Computed values

ScFeGa5 (space group P4/mmm) was studied in DFT-HSE06, where its N(E) within ~0.2 eV of E_F equals 0.304 states/eV per atom. Within PBEsol+SOC, Sr2PdCu (space group R3m) is found to have a N(E) within ~0.2 eV of E_F of 0.653 states/eV per atom. gold tin antimonide (AuSn2Sb) (space group R-3m) (+3% biaxial strain in the (0001) plane, other dimensions held) was studied in DFT-HSE06, where its N(E) within ~0.2 eV of E_F equals 0.398 states/eV per atom, its avg. Fermi velocity v_F equals 10.59 10⁵ m/s, its E(ε) − E(0) equals 18.36 meV per atom and its direction-averaged in-plane stress σ_ip (positive for tension) equals 3.397 GPa. titanium molybdenum rhenium sulfide (TiMoReS6) (space group Cm) was studied in r²SCAN+D3(BJ), where its N(E) within ~0.2 eV of E_F equals 0.172 states/eV per atom. VCo3Al2 (space group P4/mmm) (+2.4% uniaxial strain along [001]) was studied in LDA (VWN), where its N(E) within ~0.2 eV of E_F equals 1.156 states/eV per atom and its largest on-site spin moment equals 0.000 Bohr magnetons. Within WC, zirconium cobalt phosphide (ZrCo2P2) (space group P-3m1) is found to have a N(E) within ~0.2 eV of E_F of 0.841 states/eV per atom. Within DFT-HSE06, TlWOBr4 (space group C2/m) (+1.6% biaxial strain in the (100) plane, other dimensions held) is found to have a N(E) within ~0.2 eV of E_F of 0.513 states/eV per atom. Within WC, AuLaSeTe (space group R-3m) is found to have a N(E) within ~0.2 eV of E_F of 0.030 states/eV per atom.